Relaxed structures from a DFT study of interstitial O near the interface of SiO2 on Si(111)

They can include metastable forms and reference structures, such as a clean host or a free molecule. Learned potentials proposed many of the starting structures, and made any amorphous part.

A periodic cell (H6O86Si182, charge -2), relaxed in r2SCAN:
274
Lattice="11.5491 0 0 0 13.3358 0 -0.2515 0.7446 30.4363" pbc="T T T"
Si 7.611 0.198 0.638
Si 9.536 3.623 0.553
Si 11.433 0.28 0.685
Si 1.947 3.448 0.732
Si 0.025 6.898 0.719
Si 3.748 6.935 0.723
Si 1.849 10.273 0.711
Si 5.605 10.331 0.695
Si 9.584 10.258 0.664
Si 3.775 0.384 0.773
Si 5.666 3.595 0.802
Si 7.613 6.851 0.831
Si 7.589 9.162 1.343
Si 7.64 2.46 1.384
Si 11.45 2.504 1.434
Si 1.843 12.518 1.43
Si 1.891 5.718 1.47
Si 9.605 5.806 1.475
Si 11.487 9.132 1.479
Si 3.748 9.151 1.519
Si 5.671 12.523 1.502
Si 9.538 12.468 1.473
Si 5.653 5.817 1.558
Si 3.812 2.496 1.743
Si 7.615 9.152 3.748
Si 7.642 2.47 3.779
Si 11.466 2.491 3.815
Si 1.868 5.775 3.831
Si 9.582 5.801 3.833
Si 11.473 9.136 3.832
Si 1.843 12.496 3.808
Si 9.544 12.477 3.828
Si 5.68 5.823 3.887
Si 3.77 9.151 3.865
Si 5.689 12.498 3.857
Si 3.788 2.485 4.034
Si 9.549 1.365 4.613
Si 7.631 4.699 4.587
Si 11.49 4.697 4.639
Si 1.846 8.012 4.612
Si 9.531 8.038 4.599
Si 5.707 8.055 4.629
Si 3.757 11.382 4.635
Si 7.617 11.355 4.599
Si 11.472 11.364 4.605
Si 1.819 1.36 4.66
Si 5.739 1.365 4.676
Si 3.774 4.724 4.703
Si 7.639 4.702 6.945
Si 1.829 1.356 7.02
Si 5.729 1.361 7.022
Si 9.551 1.38 6.976
Si 3.779 4.718 7.023
Si 11.482 4.698 6.983
Si 1.851 8.025 6.971
Si 5.711 8.05 6.99
Si 9.543 8.036 6.977
Si 3.768 11.379 6.998
Si 7.63 11.356 6.963
Si 11.469 11.365 6.964
Si 5.713 3.603 7.75
Si 7.646 0.231 7.773
Si 11.447 0.235 7.787
Si 3.777 0.264 7.796
Si 1.856 3.594 7.774
Si 9.549 3.607 7.757
Si 3.779 6.939 7.782
Si 7.621 6.918 7.776
Si 11.475 6.923 7.764
Si 1.836 10.248 7.758
Si 5.7 10.27 7.778
Si 9.55 10.258 7.782
Si 1.883 3.579 10.115
Si 5.706 3.584 10.09
Si 9.554 3.56 10.112
Si -0.071 6.921 10.128
Si 3.783 6.918 10.135
Si 7.635 6.92 10.147
Si 1.836 10.24 10.117
Si 5.703 10.267 10.141
Si -0.084 13.566 10.142
Si 7.622 13.566 10.122
Si 3.779 0.264 10.166
Si 9.555 10.277 10.159
Si -0.037 2.465 10.828
Si 7.6 2.453 10.835
Si 3.803 2.508 10.923
Si 1.86 5.799 10.921
Si 5.697 5.79 10.92
Si 9.563 5.797 10.9
Si -0.084 9.132 10.949
Si 3.768 9.144 10.887
Si 7.63 9.155 10.926
Si 1.843 12.452 10.906
Si 5.706 12.477 10.955
Si 9.526 12.494 11.002
O 9.562 3.159 12.596
Si 8.005 2.555 13.165
Si 11.122 2.574 13.151
Si 3.764 9.188 13.231
Si 3.819 2.475 13.279
Si 1.893 5.805 13.291
Si 5.666 5.787 13.287
Si 9.578 5.849 13.264
Si -0.079 9.122 13.33
Si 7.617 9.158 13.294
Si 1.826 12.517 13.258
Si 5.715 12.559 13.328
Si 9.501 12.414 13.398
Si 1.738 1.48 13.769
Si 5.869 1.514 13.948
Si 5.673 8.034 13.949
Si -0.04 4.723 14.047
Si 7.637 4.729 13.955
Si 1.886 8.026 14.048
Si 3.768 11.403 14.015
Si 9.511 8.03 14.12
Si -0.086 11.348 14.064
Si 3.768 4.685 14.171
Si 7.552 11.334 14.197
Si 9.576 1.205 14.352
Si 1.895 1.346 16.058
Si 5.725 1.414 16.302
Si 7.699 4.655 16.262
Si 5.686 8.031 16.271
Si -0.008 4.709 16.391
Si 1.884 8.03 16.408
Si 3.739 11.359 16.367
Si 11.377 11.35 16.424
Si 9.469 7.95 16.519
Si 3.78 4.713 16.623
Si 7.538 11.328 16.628
Si 9.601 1.336 16.695
Si 3.787 13.618 16.986
Si 1.823 3.428 17.14
Si 1.774 10.271 17.092
Si 0.095 13.595 17.114
Si 5.81 3.621 17.155
Si 7.45 6.781 17.168
Si -0.049 6.932 17.174
Si 7.555 13.636 17.241
Si 9.625 3.662 17.252
Si 3.847 7.03 17.309
Si 5.547 10.15 17.278
Si 9.488 10.158 17.309
H 3.743 13.661 18.468
O 1.564 2.963 18.732
O 6.914 6.477 18.738
O 1.672 10.302 18.735
O 0.646 13.71 18.687
O 6.151 3.86 18.776
O 7.283 0.486 18.875
O 9.744 3.936 18.899
O 4.122 7.425 18.927
O 5.234 9.841 18.904
O 9.562 9.938 18.97
Si 1.244 1.605 19.547
Si 0.145 6.852 19.496
Si 6.568 5.163 19.647
H 1.172 5.859 19.894
Si 4.528 8.713 19.856
O 10.227 6.322 20.062
O 0.59 8.303 20.146
O 7.987 11.656 20.126
Si 9.523 4.855 20.215
Si 1.62 9.566 20.156
Si 8.005 13.263 20.184
O 2.579 1.097 20.308
O 9.518 13.812 20.313
Si 8.913 10.361 20.38
O 7.928 4.904 20.492
O 3.14 9.179 20.554
O 0.145 1.903 20.7
O 5.309 5.361 20.671
O 5.524 8.477 21.147
O 7.989 9.227 21.07
O 1.131 10.666 21.235
Si 10.631 0.908 21.396
O 10.171 4.207 21.537
O 10.059 10.696 21.453
O 7.244 13.748 21.499
O 4.806 1.414 21.586
Si 3.204 1.478 21.727
O -0.176 12.912 21.929
Si 6.702 9.158 22.045
Si -0.117 11.301 22.013
O 2.742 2.97 22.172
Si 5.194 5.505 22.271
Si 6.056 0.874 22.439
O 10.011 1.799 22.614
O 1.383 6.792 22.589
O 6.294 10.632 22.597
O 6.638 6.097 22.674
O 3.939 6.428 22.757
Si 10.44 3.354 22.86
H 0.597 7.216 22.937
O 2.683 13.784 22.878
O 5.131 4.101 23.08
O 0.429 3.413 23.275
O 6.636 2.007 23.42
O 5.56 12.99 23.35
O 7.082 8.416 23.463
Si 1.995 3.388 23.552
Si 2.555 6.337 23.61
O 0.01 10.872 23.558
Si 6.036 11.56 23.888
Si 7.016 6.897 24.007
O 9.685 4.01 24.121
O 2.447 4.812 24.108
Si 6.002 3.279 24.156
Si 2.284 0.71 24.43
O 8.422 6.34 24.625
O 2.354 2.299 24.694
O 0.759 13.604 24.677
O 7.218 4.078 24.828
O 4.826 11.035 24.818
O 7.341 11.736 24.85
H 9.866 13.076 24.852
O 5.787 6.608 25.05
O 2.39 7.171 25.001
Si 0.72 10.594 24.964
O 2.304 10.878 24.952
Si 8.647 4.774 25.06
O 0.576 9.03 25.29
O 5.024 2.849 25.368
O 3.31 13.244 25.388
Si 3.551 11.655 25.596
Si 11.107 13.065 25.621
Si 1.48 7.952 26.082
O 0.019 11.559 26.058
Si 7.547 11.985 26.44
O 9.103 4.674 26.609
Si 5.728 6.262 26.636
O 7.526 13.557 26.812
Si 5.081 3.246 26.934
O 0.36 7.135 26.948
O 8.95 11.31 26.888
O 10.925 13.984 26.926
O 5.789 4.702 27.046
O 7.043 7.022 27.145
O 2.483 8.615 27.171
O 3.763 11.431 27.186
O 4.359 6.8 27.27
O 6.372 11.275 27.263
O 3.618 3.309 27.584
O 5.906 2.116 27.73
O 8.469 2.435 27.788
O 10.928 3.159 27.798
O 10.639 9.377 27.777
Si 7.305 1.353 27.949
O 1.553 1.758 27.905
Si 9.417 3.726 27.886
Si -0.048 1.659 28.033
Si 3.766 8.094 28.013
O 4.918 9.221 28.013
Si 5.031 10.831 28.005
O 9.477 7.055 28.066
Si 10.917 7.789 28.061
Si 9.318 10.277 28.077
O 8.074 9.24 28.219
Si 7.978 7.627 28.277
Si 2.675 2.619 28.689
O 9.216 4.45 29.322
O 9.473 11.105 29.449
O 7.333 14.053 29.429
O 11.068 1.073 29.472
O 0.019 7.612 29.517
O 3.364 7.706 29.513
O 5.076 11.349 29.519
O 3.505 1.559 29.601
O 1.968 3.797 29.568
O 7.285 7.222 29.658
H 1.617 10.971 29.653
H 5.248 4.352 29.756

A periodic cell (H6O86Si182, charge -2), relaxed in r2SCAN:
274
Lattice="11.5491 0 0 0 13.3358 0 -0.2515 0.7446 30.4363" pbc="T T T"
Si 7.585 0.208 0.649
Si 9.51 3.631 0.573
Si 11.41 0.289 0.692
Si 1.919 3.461 0.739
Si 0.003 6.909 0.731
Si 3.723 6.945 0.737
Si 1.822 10.284 0.715
Si 5.584 10.34 0.714
Si 9.562 10.269 0.681
Si 3.749 0.396 0.779
Si 5.638 3.607 0.81
Si 7.588 6.863 0.84
Si 7.611 2.469 1.39
Si 11.426 2.513 1.44
Si 7.566 9.173 1.353
Si 1.82 12.528 1.431
Si 1.867 5.726 1.48
Si 9.581 5.816 1.475
Si 11.465 9.143 1.489
Si 3.721 9.162 1.523
Si 5.644 12.535 1.506
Si 9.514 12.481 1.479
Si 5.631 5.827 1.567
Si 3.785 2.507 1.745
Si 7.617 2.476 3.781
Si 11.446 2.498 3.817
Si 1.846 5.783 3.839
Si 9.562 5.808 3.829
Si 11.453 9.143 3.84
Si 7.593 9.16 3.752
Si 1.823 12.502 3.806
Si 9.523 12.485 3.831
Si 5.663 5.831 3.897
Si 3.747 9.158 3.867
Si 5.665 12.504 3.857
Si 3.764 2.493 4.033
Si 1.803 1.363 4.646
Si 9.531 1.373 4.6
Si 7.619 4.703 4.582
Si 11.469 4.7 4.631
Si 1.828 8.017 4.608
Si 9.513 8.04 4.585
Si 5.688 8.062 4.623
Si 3.739 11.387 4.628
Si 7.597 11.364 4.591
Si 11.456 11.372 4.597
Si 5.717 1.371 4.66
Si 3.758 4.729 4.696
Si 7.622 4.709 6.942
Si 1.819 1.358 7.001
Si 5.706 1.362 7.002
Si 9.537 1.368 6.96
Si 3.767 4.726 7.014
Si 11.476 4.704 6.979
Si 1.841 8.024 6.963
Si 9.533 8.029 6.954
Si 5.697 8.053 6.982
Si 3.753 11.375 6.99
Si 7.613 11.353 6.951
Si 11.459 11.364 6.954
Si 7.625 0.231 7.74
Si 1.852 3.592 7.747
Si 5.7 3.6 7.72
Si 9.542 3.596 7.719
Si 1.826 10.242 7.739
Si 9.54 10.243 7.733
Si 11.445 0.237 7.759
Si 3.764 0.26 7.774
Si 3.772 6.94 7.769
Si 7.613 6.923 7.76
Si 11.467 6.927 7.75
Si 5.69 10.269 7.763
Si 3.777 0.254 10.143
Si 1.88 3.598 10.085
Si 5.706 3.598 10.054
Si 9.556 3.598 10.062
Si -0.055 6.921 10.112
Si 3.786 6.918 10.12
Si 7.627 6.919 10.132
Si 1.833 10.227 10.095
Si 9.554 10.228 10.092
Si 5.705 10.258 10.123
Si 7.626 13.56 10.086
Si 11.455 13.565 10.112
Si -0.056 2.485 10.786
Si 7.623 2.469 10.775
Si 3.805 2.499 10.882
Si 1.871 5.801 10.907
Si 5.701 5.789 10.903
Si 9.571 5.811 10.869
Si -0.084 9.126 10.932
Si 3.771 9.14 10.871
Si 7.634 9.147 10.907
Si 1.84 12.442 10.863
Si 9.53 12.438 10.887
Si 5.71 12.471 10.914
Si -0.03 2.487 13.105
Si 7.626 2.466 13.094
Si 3.826 2.51 13.244
Si 9.598 5.804 13.22
Si 3.772 9.126 13.213
Si 1.839 12.416 13.21
Si 9.512 12.426 13.245
Si 1.889 5.786 13.279
Si 5.712 5.763 13.272
Si -0.086 9.113 13.317
Si 7.648 9.149 13.278
Si 5.719 12.469 13.284
Si 1.883 1.338 13.821
Si 9.574 1.372 13.764
Si 7.693 4.654 13.932
Si 5.707 8.013 13.936
Si 5.75 1.384 14.006
Si -0.044 4.665 14.019
Si 3.783 11.334 14
Si 1.877 8.008 14.052
Si 9.526 7.987 14.113
Si -0.111 11.354 14.053
Si 3.792 4.699 14.185
Si 7.605 11.343 14.178
O 9.562 1.585 15.376
Si 1.894 1.312 16.112
Si 7.752 4.603 16.261
Si 5.706 8.004 16.255
Si 3.764 11.324 16.346
Si 5.746 1.404 16.363
Si -0.004 4.662 16.384
Si 1.89 8.011 16.416
Si 11.379 11.335 16.421
Si 9.49 7.916 16.508
Si 3.807 4.706 16.641
Si 7.563 11.32 16.615
Si 9.61 1.379 16.998
Si 3.804 13.573 16.996
Si 1.847 3.416 17.143
Si 7.472 6.752 17.137
Si 1.79 10.264 17.073
Si 5.844 3.626 17.178
Si -0.037 6.895 17.189
Si 0.11 13.552 17.207
Si 3.864 7.029 17.315
Si 5.58 10.126 17.257
Si 9.495 10.128 17.303
Si 7.545 13.599 17.341
Si 9.66 3.699 17.411
H 3.755 13.61 18.477
O 1.576 2.935 18.726
O 6.948 6.458 18.711
O 1.704 10.356 18.714
O 0.729 13.647 18.749
O 6.218 3.856 18.796
O 4.147 7.436 18.928
O 5.288 9.835 18.888
O 9.83 4.118 19
O 9.545 9.896 18.961
O 7.176 13.745 18.959
Si 0.157 6.9 19.536
Si 1.278 1.592 19.575
Si 6.596 5.178 19.664
H 1.161 5.89 19.947
Si 4.562 8.727 19.851
O 0.639 8.361 20.118
Si 1.662 9.628 20.141
O 10.239 6.461 20.177
O 8.048 11.644 20.173
Si 7.99 13.245 20.241
O 9.483 0.542 20.281
O 2.618 1.121 20.337
Si 9.545 4.99 20.327
Si 8.943 10.324 20.393
O 7.942 4.974 20.548
O 3.179 9.23 20.53
O 0.144 1.911 20.686
O 5.321 5.373 20.667
O 5.543 8.486 21.149
O 8.007 9.214 21.1
O 1.179 10.735 21.216
Si 10.605 0.94 21.382
O 10.126 10.63 21.43
O 4.835 1.412 21.619
O 10.193 4.316 21.631
O 7.271 13.709 21.583
Si 3.234 1.487 21.764
O 11.309 12.922 21.912
Si -0.094 11.314 22.003
Si 6.71 9.163 22.067
O 2.763 2.977 22.205
Si 5.195 5.511 22.273
Si 6.066 0.863 22.495
O 9.987 1.847 22.586
O 1.375 6.785 22.596
O 6.298 10.64 22.606
O 6.628 6.124 22.681
O 3.928 6.42 22.755
Si 10.447 3.382 22.905
O 2.69 13.788 22.897
H 0.584 7.191 22.956
O 5.153 4.099 23.065
O 0.441 3.38 23.298
O 5.542 12.983 23.391
O 6.639 2.001 23.469
O 7.076 8.427 23.489
O 0.041 10.89 23.544
Si 2.006 3.385 23.585
Si 2.548 6.338 23.622
Si 6.033 11.55 23.914
Si 7.01 6.903 24.026
O 2.444 4.815 24.13
Si 6.002 3.292 24.173
O 9.706 4.004 24.187
Si 2.289 0.707 24.454
O 8.423 6.346 24.628
O 2.368 2.295 24.722
O 0.76 13.608 24.681
O 7.22 4.094 24.83
O 4.821 11.013 24.833
H 9.866 13.093 24.847
O 7.34 11.73 24.866
O 2.377 7.18 25.004
Si 0.719 10.6 24.965
O 2.303 10.877 24.964
Si 8.645 4.788 25.09
O 5.778 6.603 25.06
O 0.567 9.036 25.285
O 5.007 2.889 25.376
O 3.315 13.235 25.403
Si 3.552 11.645 25.614
Si 11.101 13.075 25.626
O 0.006 11.564 26.05
Si 1.468 7.961 26.09
Si 7.538 11.991 26.459
O 9.077 4.701 26.641
Si 5.72 6.273 26.653
O 7.505 13.564 26.818
Si 5.064 3.266 26.95
O 8.947 11.328 26.904
O 10.919 13.993 26.928
O 0.344 7.149 26.953
O 5.789 4.714 27.064
O 7.033 7.044 27.145
O 2.475 8.623 27.173
O 3.756 11.426 27.202
O 4.346 6.806 27.276
O 6.362 11.275 27.273
O 3.6 3.332 27.593
O 5.882 2.12 27.727
O 8.444 2.445 27.783
O 10.903 3.167 27.799
O 10.63 9.391 27.784
O 1.535 1.781 27.902
Si 9.393 3.733 27.906
Si 7.283 1.361 27.956
Si -0.064 1.673 28.04
Si 3.752 8.098 28.028
O 4.909 9.221 28.028
Si 5.025 10.83 28.025
O 9.463 7.071 28.077
Si 10.904 7.803 28.074
Si 9.309 10.291 28.093
O 8.064 9.255 28.224
Si 7.964 7.644 28.289
Si 2.653 2.639 28.698
O 9.19 4.452 29.339
O 7.311 0.731 29.435
O 11.05 1.084 29.475
O 0.007 7.625 29.527
O 3.342 7.709 29.522
O 9.459 11.117 29.463
O 5.066 11.355 29.532
O 3.48 1.576 29.604
O 1.94 3.816 29.571
O 7.259 7.24 29.662
H 1.583 10.981 29.657
H 5.22 4.369 29.763

A periodic cell (H6O86Si182), relaxed in r2SCAN:
274
Lattice="11.5491 0 0 0 13.3358 0 -0.2515 0.7446 30.4363" pbc="T T T"
Si 9.529 3.625 0.547
Si 7.608 0.202 0.634
Si 11.427 0.277 0.677
Si 1.945 3.448 0.723
Si 0.022 6.9 0.721
Si 3.745 6.93 0.727
Si 1.841 10.274 0.702
Si 5.6 10.337 0.682
Si 9.577 10.26 0.66
Si 3.773 0.387 0.768
Si 5.66 3.598 0.802
Si 7.606 6.853 0.831
Si 7.58 9.167 1.336
Si 7.633 2.463 1.38
Si 11.445 2.505 1.419
Si 1.839 12.519 1.419
Si 1.885 5.715 1.471
Si 9.598 5.807 1.468
Si 11.48 9.137 1.474
Si 3.742 9.153 1.503
Si 5.667 12.526 1.494
Si 9.532 12.47 1.469
Si 5.65 5.814 1.568
Si 3.807 2.498 1.739
Si 7.602 9.159 3.74
Si 7.63 2.472 3.774
Si 11.456 2.492 3.801
Si 1.854 5.774 3.832
Si 9.569 5.804 3.825
Si 11.461 9.143 3.825
Si 3.759 9.153 3.849
Si 1.834 12.498 3.796
Si 5.679 12.501 3.849
Si 9.533 12.48 3.823
Si 5.669 5.82 3.9
Si 3.777 2.487 4.03
Si 1.808 1.362 4.645
Si 9.539 1.37 4.601
Si 7.625 4.697 4.591
Si 11.47 4.694 4.631
Si 1.832 8.017 4.595
Si 9.518 8.043 4.583
Si 5.695 8.059 4.618
Si 3.746 11.384 4.62
Si 7.606 11.363 4.595
Si 11.462 11.373 4.598
Si 5.729 1.367 4.668
Si 3.757 4.721 4.709
Si 1.832 8.03 6.949
Si 1.816 1.359 7.004
Si 5.714 1.364 7.014
Si 9.537 1.37 6.966
Si 3.749 4.719 7.032
Si 7.62 4.707 6.955
Si 11.462 4.703 6.98
Si 9.525 8.042 6.957
Si 5.692 8.054 6.975
Si 3.753 11.379 6.983
Si 7.614 11.362 6.96
Si 11.456 11.372 6.958
Si 5.69 3.605 7.744
Si 11.456 6.932 7.747
Si 1.82 10.25 7.741
Si 7.63 0.239 7.776
Si 11.44 0.245 7.781
Si 3.762 0.264 7.78
Si 1.82 3.588 7.778
Si 9.534 3.593 7.753
Si 3.756 6.948 7.763
Si 7.605 6.929 7.764
Si 5.685 10.272 7.766
Si 9.537 10.26 7.763
Si 3.763 0.264 10.148
Si 1.813 3.59 10.125
Si 5.68 3.613 10.083
Si 9.531 3.601 10.105
Si -0.082 6.933 10.108
Si 3.751 6.939 10.108
Si 7.603 6.936 10.132
Si 1.815 10.241 10.097
Si 5.69 10.269 10.125
Si 9.542 10.267 10.133
Si 7.623 13.574 10.132
Si 11.441 13.574 10.141
Si 7.596 2.482 10.84
Si 3.76 2.515 10.883
Si 11.432 2.466 10.901
Si 1.837 5.813 10.909
Si 5.659 5.822 10.902
Si 9.542 5.829 10.879
Si 11.448 9.136 10.945
Si 3.749 9.159 10.878
Si 7.618 9.166 10.921
Si 1.827 12.453 10.883
Si 5.693 12.483 10.932
Si 9.526 12.475 10.979
Si 7.321 2.65 13.147
Si -0.055 2.459 13.246
Si 3.716 2.559 13.23
Si 9.545 5.826 13.225
Si 3.73 9.175 13.219
Si 1.836 12.429 13.228
Si 1.834 5.805 13.274
Si 5.59 5.882 13.26
Si -0.096 9.093 13.327
Si 7.625 9.176 13.287
Si 5.709 12.497 13.297
Si 9.568 12.405 13.358
Si 1.869 1.342 13.866
Si 7.546 4.823 13.912
Si 5.561 1.417 14.001
Si -0.096 4.682 14.033
Si 5.655 8.097 13.961
Si 3.773 11.364 14.034
O 8.461 1.976 14.087
Si 1.861 8.013 14.061
Si 9.499 8.004 14.134
Si -0.07 11.305 14.089
Si 3.725 4.736 14.191
Si 7.598 11.364 14.207
Si 9.858 1.19 14.322
Si 1.966 1.305 16.151
Si 7.706 4.618 16.224
Si 5.76 1.402 16.343
Si 5.704 8.017 16.277
Si -0.003 4.689 16.379
Si 1.897 8.005 16.417
Si 3.762 11.325 16.383
Si 11.409 11.315 16.448
Si 9.484 7.919 16.531
Si 3.781 4.711 16.639
Si 7.566 11.313 16.635
Si 9.752 1.311 16.684
Si 3.857 13.566 17.046
Si 1.798 10.238 17.114
Si 1.831 3.419 17.155
Si 5.815 3.621 17.154
Si 9.646 3.636 17.238
Si 7.464 6.747 17.155
Si -0.03 6.905 17.178
Si 0.176 13.535 17.189
Si 7.657 13.627 17.186
Si 3.865 7.024 17.323
Si 5.572 10.129 17.295
Si 9.508 10.133 17.32
H 3.804 13.603 18.526
O 1.538 2.957 18.729
O 6.926 6.444 18.713
O 1.686 10.282 18.747
O 0.724 13.67 18.745
O 7.416 0.536 18.808
O 6.159 3.851 18.764
O 9.724 3.917 18.872
O 4.144 7.418 18.928
O 5.244 9.832 18.909
O 9.571 9.921 18.97
Si 0.163 6.813 19.51
Si 1.28 1.605 19.588
Si 6.572 5.149 19.655
H 1.193 5.821 19.897
Si 4.544 8.703 19.874
O 10.24 6.284 20.044
O 0.603 8.273 20.126
O 8.005 11.677 20.069
Si 9.526 4.822 20.212
Si 1.627 9.54 20.172
Si 8.055 13.285 20.158
O 2.644 1.149 20.31
O 9.572 13.801 20.328
Si 8.916 10.378 20.376
O 7.934 4.885 20.485
O 3.149 9.156 20.557
O 0.178 1.896 20.727
O 5.317 5.354 20.671
O 5.544 8.47 21.15
O 7.991 9.246 21.056
O 1.128 10.632 21.244
Si 10.67 0.895 21.431
O 10.06 10.728 21.439
O 7.249 13.785 21.432
O 10.177 4.16 21.515
O 4.84 1.459 21.6
Si 3.242 1.516 21.752
O -0.126 12.901 21.943
Si -0.107 11.29 22.029
Si 6.716 9.166 22.053
O 2.759 3.002 22.189
Si 5.206 5.505 22.28
Si 6.097 0.899 22.428
O 10.044 1.784 22.641
O 1.396 6.802 22.596
O 6.304 10.64 22.588
O 6.65 6.11 22.667
O 3.948 6.428 22.754
Si 10.455 3.349 22.87
O 2.706 13.81 22.88
H 0.607 7.202 22.966
O 5.156 4.101 23.082
O 0.444 3.44 23.272
O 5.607 13.006 23.326
O 6.694 2.023 23.407
O 7.104 8.423 23.461
Si 2.006 3.408 23.572
Si 2.569 6.349 23.623
O 0.001 10.849 23.566
Si 6.051 11.572 23.882
Si 7.031 6.902 24.007
O 9.69 4.023 24.109
O 2.463 4.827 24.132
Si 6.032 3.277 24.157
Si 2.291 0.721 24.435
O 8.437 6.349 24.622
O 2.354 2.31 24.706
O 0.766 13.608 24.666
O 7.231 4.091 24.837
O 4.828 11.057 24.796
O 7.352 11.734 24.847
H 9.873 13.075 24.845
O 2.307 10.884 24.94
O 5.799 6.615 25.045
O 2.402 7.191 25.006
Si 0.724 10.594 24.974
Si 8.661 4.785 25.062
O 0.58 9.034 25.312
O 5.05 2.827 25.358
O 3.315 13.251 25.389
Si 3.554 11.661 25.587
Si 11.114 13.072 25.615
Si 1.487 7.954 26.097
O 0.028 11.569 26.061
Si 7.551 11.979 26.439
O 9.125 4.68 26.608
Si 5.733 6.261 26.631
O 7.525 13.55 26.816
O 10.926 0.661 26.916
Si 5.085 3.239 26.923
O 8.955 11.306 26.889
O 5.783 4.699 27.033
O 0.365 7.132 26.957
O 7.051 7.011 27.148
O 2.486 8.614 27.191
O 3.768 11.422 27.175
O 4.367 6.805 27.265
O 6.376 11.26 27.255
O 3.618 3.299 27.569
O 5.909 2.119 27.735
O 8.474 2.436 27.775
O 10.934 3.163 27.819
O 10.642 9.375 27.788
Si 7.309 1.354 27.943
O 1.553 1.752 27.916
Si 9.42 3.726 27.884
Si -0.048 1.659 28.033
Si 3.772 8.088 28.023
O 4.918 9.221 28.045
Si 5.033 10.83 28
O 9.48 7.051 28.086
Si 10.92 7.787 28.066
Si 9.318 10.274 28.078
O 8.076 9.236 28.23
Si 7.979 7.624 28.282
Si 2.679 2.62 28.681
O 9.203 4.447 29.323
O 7.341 0.727 29.43
O 11.061 1.061 29.469
O 0.024 7.612 29.526
O 3.373 7.679 29.521
O 9.468 11.107 29.451
O 5.079 11.368 29.512
O 3.512 1.568 29.603
O 1.979 3.802 29.565
H 1.603 10.973 29.646
O 7.276 7.221 29.664
H 5.242 4.362 29.757
